With r²SCAN, we obtain for MoTc4N3 in P-6m2, hexagonal a formation energy of -0.27 eV atom⁻¹.

Calculations on SbSiI7 in P63, hexagonal with r²SCAN+rVV10 yield a formation energy of -0.36 eV atom⁻¹.

Calculations on CsRb2K2Br5 in C2/m, monoclinic with r²SCAN+rVV10 yield a formation energy of -1.93 eV atom⁻¹.

Calculations on La2(CN2)3 in R-3c, rhombohedral with r²SCAN+rVV10 yield a formation energy of -0.88 eV atom⁻¹. Measurements on La2(CN2)3 (phase not stated) find a formation enthalpy of -229 kcal/mol (298 K).

With r²SCAN, we obtain for Ti2MnFeCo4 in R-3m, rhombohedral a formation energy of -0.35 eV atom⁻¹.

Calculations on La2CoFeO6 in R-3, rhombohedral with r²SCAN+rVV10 yield a formation energy of -2.76 eV atom⁻¹.

Calculations on YMn3NiB in P6/mmm, hexagonal with r²SCAN yield a formation energy of -0.23 eV atom⁻¹.

With r²SCAN+D4, we obtain for half-Heusler LuPtBi a formation energy of -1.09 eV atom⁻¹.

With r²SCAN, we obtain for LuFe2 in P63/mmc a formation energy of -0.04 eV atom⁻¹.

Calculations on BaNi2V2O8 in R-3 with GGA-PBE yield a formation energy of -2.06 eV atom⁻¹.

Calculations on FeTi2O6 in P-421m, tetragonal with r²SCAN+U yield a formation energy of -2.60 eV atom⁻¹.

Calculations on Mn2FeO3 in C2/c with r²SCAN+U yield a formation energy of -1.79 eV atom⁻¹.

Calculations on CoAlSi in I4/mmm with r²SCAN yield a formation energy of -0.34 eV atom⁻¹.

Calculations on Ba2AgTaO6 in I4/mmm with r²SCAN yield a formation energy of -2.44 eV atom⁻¹.

With r²SCAN, we obtain for La2Ni2I in P2/m (no spin) a formation energy of -0.73 eV atom⁻¹.

With r²SCAN, we obtain for Nowotny–Juza LiCdP a formation energy of -0.57 eV atom⁻¹.

With HSE, we obtain for HfVF6 in Fm-3m, cubic a formation energy of -3.72 eV atom⁻¹.

Calculations on LiZnF3 in Pnma with GGA-PBEsol yield a formation energy of -2.53 eV atom⁻¹.

With GGA-PBE, we obtain for Zr2Ga7Ge in Imm2, orthorhombic (without spin polarization) a formation energy of -0.35 eV atom⁻¹.

Calculations on MgMn3Fe3SiP3 in P-6m2, hexagonal with GGA-PBE yield a formation energy of -0.52 eV atom⁻¹.

With HSE, we obtain for SrZnSbH in Cm, monoclinic a formation energy of -0.69 eV atom⁻¹.

Calculations on Ba2H3PO4(HPO3)2 in P1, triclinic with r²SCAN yield a formation energy of -2.13 eV atom⁻¹.

Calculations on AcI3 in P63/m, hexagonal with GGA-PBEsol yield a formation energy of -1.60 eV atom⁻¹.

Calculations on double perovskite Ba2ZnMoO6 with r²SCAN yield a formation energy of -2.59 eV atom⁻¹.

Calculations on Zn2FeO3 in Imm2 with r²SCAN+U yield a formation energy of -1.58 eV atom⁻¹.

Calculations on Rb3BP2 in C2/c with r²SCAN+rVV10 yield a formation energy of -0.54 eV atom⁻¹.

With r²SCAN, we obtain for CsSrBi in P4/nmm, tetragonal a formation energy of -0.91 eV atom⁻¹.

Calculations on RbCuFeF6 in P1, triclinic with r²SCAN+U yield a formation energy of -2.50 eV atom⁻¹.

Calculations on AgGaCl5 in C2/m, monoclinic with r²SCAN+rVV10 yield a formation energy of -1.01 eV atom⁻¹.

With r²SCAN, we obtain for ZnSi4C3N2 in Cmc21, orthorhombic a formation energy of -0.54 eV atom⁻¹.

Calculations on Sr3CoO5 in I4/mcm, tetragonal with r²SCAN+U yield a formation energy of -2.43 eV atom⁻¹.

Calculations on Na5Au13 in R3m, rhombohedral with r²SCAN yield a formation energy of -0.29 eV atom⁻¹.